First-principles data

gas-phase negative ion formation via e⁻ + Si(SiCl3)Cl2 → Si(SiCl3)Cl⁻ + Cl was studied in PBE0-D3(BJ)//ωB97X-D3(BJ) (remark: not checked against measurements), where its thermochemical threshold at 0 K equals 1.17 eV.
Within HISS, interstitial H near the interface of Al2O3 on Al0.25Ga0.75N(0001) (5.0 Å into the Al0.25Ga0.75N from interface 2, the N face, (000-1), of Al0.25Ga0.75N against Al2O3, bonded to 1 Ga + 1 N at charge +1, bonded to 1 Al + 2 Ga at charge -1) (remark: one site in one model; the same calculation in HSE06 missed its lab check) is found to have an effective electron correlation energy, U_eff, of the defect in charge state 0 of -1.85 eV.
Within r2SCAN+rVV10, methoxo(methyl)bis(methylcyclopentadienyl)hafnium adsorbed on a-HfO2 with a surface OH coverage of 6.7 per nm² (1.19 nm² cell) (remark: one patch of a glass that a learned potential made) is found to have a change in surface dipole moment per simulation cell upon adsorption (positive when its positive end faces outward) of 0.08 e Å, a ZPVE contribution to the adsorption energy of 0.03 eV and a harmonic adsorption entropy at 250 °C and 1 bar of -220 J/(mol K).
the entrance-channel complex for gas-phase formation of Rh(SiClF2)(PF3)2 from RhCl(PF3)2 and SiF2 by insertion (singlet) was studied in ωB97X-D3(BJ), where its entropy change from the isolated reactants at 298 K and 1 bar equals -172.5 J/(mol K) and its Hirshfeld group charge Q of the atoms originating from the first reactant equals -0.04 e.
Within optB88-vdW//r2SCAN+rVV10, the reaction AlMe3 → C3H8Al* + H* (by C-H scission; AlMe3 = trimethylaluminium) at a full inhibitor layer of bis(dimethylamino)dimethylsilane (bound by SiMe2(NMe2)2 → SiC4H12N* + C2H6N*; 1.3 per nm²) on bare W(110) surface (1.48 nm² cell) (remark: not checked against measurements; a higher saddle may lie on the way; from a constrained structure, not a true saddle; the top may be a constrained point on the way into the layer) is found to have an energy of the transition state with respect to the separated reactants of 0.07 eV and an increase in TS energy caused by the inhibitor, relative to the uninhibited surface, each at its best site of 1.29 eV.
Within DFT-r2SCAN, Mo [Im-3m] (in shear on (112) along [-1-11], other stresses relaxed) is found to have a τ_true(γ = 19.2%) of 16.3 GPa and a τ_true(γ = 21%) of 15.6 GPa.
A phosphorus-for-oxygen substitution in magnesium oxide (MgO) (charge +2, spin 1/2, about C2 symmetry, nucleus: O with 6 Mg at 1.94 to 2.14 Å, 3.15 Å from the atom with the most spin, mean of 2 alike) was studied in r2SCAN on HSE06 geometries (remark: this charge is never the stable one), where its oxygen-17 quadrupole coupling constant (QCC) equals 1.18 MHz and its local spin population from Voronoi analysis equals -0.002 electrons.
Within scalar-relativistic ωB97M-V, an isolated pair of neutral Rb and Y atoms (lowest electronic state found, classical scattering by the repulsive part of the potential, by centre-of-mass energy) (remark: not checked against measurements) is found to have a σm at 100 eV of 5.24 Å², a σm at 300 eV of 3.12 Å², a σm at 1000 eV of 1.59 Å² and a σm at 3000 eV of 0.831 Å².
Within r2SCAN + Landauer transport, Ta substituting for Ru at the Σ3 (112)[1-10] symmetric tilt grain boundary in CsCl-type RuAl (2.29 solute atoms per nm²) (remark: this method missed its lab check on pure metals' clean boundaries; the solute changed the boundary's structure; may not be converged) is found to have a solute contribution to the specific grain boundary resistance of 0.422 fΩ m², a RA product of 1.08 fΩ m², a mean electron reflectance of 59.6 % and an areal Landauer conductance of 0.5530 ×10¹⁵ S/m².
Within r2SCAN+rVV10//rev-vdW-DF2, the reaction CH3I* → CH3* + I* on Al/Ir-terminated IrAl(110) (remark: the same calculation in rev-vdW-DF2 missed its lab check) is found to have a reaction barrier measured from the adsorbed reactant of 0.95 eV and an Ea,app (from the gas-phase reactant) of -0.14 eV.
A carbon-for-silicon substitution in calcium disilicide (CaSi2) [No. 166] (the 6c Si site whose nearest neighbor is Si at 2.43 Å) was studied in DFT-r2SCAN (remark: not checked against measurements), where its defect formation energy relative to the lowest-energy C site at the Ca-rich limit where a native defect becomes spontaneous equals 0.78 eV, its defect formation energy relative to the lowest-energy C site at the Si-rich limit where a native defect becomes spontaneous equals 0.78 eV and its defect formation energy relative to the lowest-energy C site, with chemical potentials halfway between their extremes equals 0.78 eV.
gas-phase negative ion formation via e⁻ + RhClBr2 → RhClBr⁻ + Br was studied in r2SCAN-D4//ωB97X-D3(BJ) (remark: not checked against measurements; a ground state's spin is unsure), where its thermochemical threshold at 0 K equals -1.27 eV.
Within HSE06 ΔSCF on r2SCAN+rVV10 geometries, an F atom (in F4W; bonded to W, and to Al of the surface; one of 2 alike) of reacted WF6 (split into F4W (on Al and N) and 2 × F (on Al)) on clean AlN(10-10) (coverage 1.08 per nm²) (remark: not checked against measurements; other products may be lower) is found to have a chemical shift ΔEb of the fluorine 1s binding energy relative to fluorine bonded to tungsten in WF6 vapour of -2.95 eV.
the gas-phase ligand exchange NiCl2 + Si2H6 → NiHCl + SiH3SiH2Cl was studied in ωB97M-V//ωB97X-D3(BJ) (remark: not checked against measurements), where its reaction enthalpy ΔHr (298 K) equals 55.8 kJ mol⁻¹, its ΔGr at 1 bar and 100 °C equals 43.8 kJ mol⁻¹, its ΔGr at 1 bar and 200 °C equals 40.2 kJ mol⁻¹, its ΔGr at 1 bar and 300 °C equals 36.5 kJ mol⁻¹ and its ΔGr at 1 bar and 400 °C equals 32.8 kJ mol⁻¹.
the aqueous conversion of [Co(CH3S)(H2O)5]⁺ (octahedral, quartet, ligand bound by 1 thiol S) to [Co(CH3S)(H2O)3]⁺ (tetrahedral, quartet, ligand bound by 1 thiol S) (balanced by liquid water; ligand, in any protonation state: methanethiolate) was studied in ωB97M-V/SMD//B3LYP-D4 with no outer waters (remark: not checked against measurements), where its ΔG° at 25 °C equals 10.3 kJ mol⁻¹.
[Ti(C6H7O7)(OH)(H2O)3]²⁺ in aqueous solution (distorted octahedral, singlet, ligand bound by 1 alcohol O and 1 carboxyl O, protonated at carboxyl O ×3; ligand, in any protonation state: citrate) was studied in ωB97M-V/SMD//B3LYP-D4 with no outer waters, where its Wiberg bond order from Ti to the ligand's alcohol O equals 1.09, its Wiberg bond index (WBI) for Ti–O(carboxyl) equals 0.31, its WBI of the Ti–O(hydroxide) bond equals 1.21, its smallest Wiberg bond order among the Ti–OH2 bonds equals 0.35 and its largest Ti–water Wiberg bond order equals 0.45.
Sc on Si's site next to interstitial H in 4H-SiC [P63mc] (4H polytype, charge 0, Cs symmetry, local vibrational mode: the 3rd highest of 4, a bend or wag of H across its bond to C) was studied in DFT-r2SCAN (remark: may lie within the host's longitudinal optical band), where its harmonic vibrational wavenumber equals 978 cm^-1.
The reaction Hf-O + H2O → Hf-OH + H-O of one molecule with one Hf-O bond in non-crystalline HfSiO4 (at one 2.1 Å bond picked for a low transition state, with the attacked Hf bonded to 5 O, and the leaving O to 3 Hf at angles of 97° and 108° to the bond) was studied in r2SCAN+rVV10 (remark: this method missed its lab check on reaction energies; a learned potential made the glass; the search is unsure in glasses with a metal; the attacked bond doesn't fully break), where its Gibbs free energy of reaction at 25 °C with each gas at 1 bar equals -0.37 eV, its Gibbs free energy of reaction at 400 °C with each gas at 1 bar equals 0.21 eV and its Gibbs free energy of reaction at 900 °C with each gas at 1 bar equals 0.94 eV.
A surface O atom (bonded to 3 Ti, and to Hf of the adsorbate; 0.1 Å above the adsorbate-free surface's top heavy atom) beside intact adsorbed HfCl4 on TiN(111) with a complete O monolayer at the would-be N positions and 1/3 ML of H bound to O (coverage 1.08 per nm²) was studied in RPBE ΔSCF on r2SCAN+rVV10 geometries (remark: its lab check passed, but had no case like this; an idealized termination), where its binding energy Eb of the oxygen 1s level with respect to the Fermi energy after calibration to one experimental line equals 531.25 eV.
As on Nb's site in B-Nb2O5 [C2/c] (with the pure elements as reservoirs) was studied in DFT-HSE06 (remark: a hybrid suits this metal reservoir poorly; not checked against measurements), where its formation energy with the Fermi level at midgap equals 6.57 eV, its favoured charge state with the Fermi energy at the middle of the band gap equals 0.00 e, its E_form at the VBM (q = +4) equals 1.89 eV, its E_form at the VBM (q = 0) equals 6.57 eV and its E_form at the VBM (q = -2) equals 12.52 eV.
aqueous-phase Si–H bond scission by H2O with NH3 assistance in the Si model cluster Si(SiH3)3-H (3 further explicit waters, etchant at 1 mol/L, associative path) was studied in ωB97M-V/SMD//B3LYP-D4 (remark: this method missed its lab check; the change with temperature is unreliable), where its activation free energy at 80 °C (largest rise from the reactants or any earlier minimum) equals 119.6 kJ mol⁻¹ and its log10 of the pseudo-first-order Eyring rate constant per bond in s⁻¹ at 80 °C and 1 mol/L etchant equals -4.8.
Zn-site-doped ZnO (P63mc, [Ga]/([Ga]+[Zn]) = 6.25%, N_Ga = 2.6×10²¹ cm⁻³) (periodic array of neutral dopants, at the undoped r2SCAN lattice, no spin-orbit coupling) was studied in DFT-r2SCAN (remark: not checked against measurements), where its electron Fermi energy (EF − Ec) from the unperturbed host band structure at the same carrier concentration equals 1.769 eV and its DOS at the Fermi level in the rigid-band approximation (undoped host, same electron density) equals 3.3e+21 per eV per cm³.
The reaction SiH2Cl2(g) → SiHCl2* + H* (dissociative adsorption) at the two atoms of one dimer (bare Si and bare Si) on 2×1-reconstructed clean Si(001) surface at +1.5% biaxial in-plane strain (2.44 nm² cell) was studied in transition-state theory on HSE06-D3(BJ)//r2SCAN+rVV10 (remark: r2SCAN+rVV10 missed its lab check on barriers), where its log₁₀ of the first-order rate constant for reaction from the adsorbed state, in s⁻¹, at 800 °C equals 11.6 and its log₁₀ of the first-order rate constant for reaction from the adsorbed state, in s⁻¹, at 1000 °C equals 11.7.
Within PBEsol + Boltzmann transport, rock salt titanium carbide (remark: the same calculation in r2SCAN missed its lab check) is found to have a phonon-limited electrical resistivity at 295 K of 12.1 uOhm cm, a phonon-limited electrical resistivity at 373 K of 18.1 uOhm cm and a phonon-limited electrical resistivity at 673 K of 39.2 uOhm cm.
Within r2SCAN with half a core hole, the O atom (of those within 4 Å) whose 1s level changes most at an O vacancy (charge +2) in In-Ga-Zn oxide (amorphous, 5:1:3 metal atomic ratio) (remark: such values missed their lab check; a learned potential made the glass; some sites aren't minima in HSE06; some sites include a lasting rearrangement of the glass) is found to have a ΔE_onset at the O K absorption edge (same atom, with defect minus without), mean over 16 sites of -0.34 eV, a change in onset energy of an atom's O K-edge absorption on introducing the defect, lowest of 16 sites of -0.98 eV, a change in onset energy of an atom's O K-edge absorption on introducing the defect, highest of 16 sites of 0.12 eV, a SD (1σ) of the shift in O K-edge XANES onset energy over 16 sites of 0.33 eV, an O K-edge XAS onset shift vs. the same atom without the defect (mean of the 3 sites with 2 In and 2 Zn nearest neighbors) of -0.75 eV and an O K-edge XAS onset shift vs. the same atom without the defect (mean of the 4 sites with 3 In and 1 Zn nearest neighbors) of -0.12 eV.
Sn_Se defect in a free-standing 2H-MoSe2 monolayer was studied in r2SCAN+rVV10 (remark: a lower bound, as the guest's own compounds aren't counted; not checked against measurements), where its Mo-rich formation energy for charge state q = 0, with tin supplied from α-Sn equals 1.76 eV and its Se-rich formation energy for charge state q = 0, with tin supplied from α-Sn equals 2.79 eV.
Within RPBE//rev-vdW-DF2, the reaction SiN(CH3)2* + H* → HN(CH3)2* + Si* on Si-terminated PtSi(011) (axes b < a < c) (remark: not checked against measurements) is found to have a surface reaction energy ΔE, each adsorbate in its own cell of 0.16 eV.
The etch step *Ti + *F → TiF(g) (the Ti is an adatom, and takes F from the terrace) on Ti(0001) with 0.8×10¹⁴ cm⁻² F adsorbed on the terrace (1.19 nm² cell) was studied in RPBE//r2SCAN+rVV10 (remark: not checked against measurements; its electronic state is in doubt; r2SCAN+rVV10's magnetism here may be an artefact), where its ΔE_rxn (to adsorbed products) equals 0.26 eV.
The band of the bend of GeH bonded to three Ge (16 modes per cell) on Ge(100)-(2×1), with one H on each dimer atom (1.3 nm² cell) was studied in r2SCAN+rVV10 (remark: not checked against measurements; this method's intensities are noisy on Si and Ge, and weak ones by twofold or more), where its out-of-plane IR intensity per cell equals 0.6 km/mol.
Within DFT (LDA), a rock-salt MgO supercell with 4 of its 16 Mg atoms replaced by Be (one quasi-random cell, (111) film at +2% biaxial strain, space group P1) (remark: not checked against measurements; for one orientation of the dopants) is found to have a calculated VBM–CBM gap of 4.56 eV.
Within transition-state theory on rev-vdW-DF2//r2SCAN+rVV10, the reaction Ru(tmm)(CO)3 → Ru(tmm)(CO)2* + CO (Ru(tmm)(CO)3 = tricarbonyl(trimethylenemethane)ruthenium) at a full inhibitor layer of methanesulfonic acid (bound by MeSO3H + OH* → CH3SO3* + H2O; 3.4 per nm²) on a-SiO2 with a surface OH coverage of 4.1 per nm² (1.45 nm² cell, gas at 10 Pa) (remark: not checked against measurements; from a constrained structure, not a true saddle; one patch of a glass that a learned potential made; the constraint may raise the top; the slab has a lower form; with estimated vibrations) is found to have a log10 of the rate constant from the adsorbed state in s⁻¹ at 250 °C of -19.7.
WSe2 (2H polytype, P63/mmc) containing 5.0×10²⁰ P atoms per cm³ on 1.56% of its Se lattice sites (bulk layered crystal, periodic array of neutral dopants, at the undoped r2SCAN+rVV10 lattice, no spin-orbit coupling) was studied in LAK on r2SCAN+rVV10 geometries (remark: not checked against measurements), where its number of free holes contributed by each dopant atom equals 1.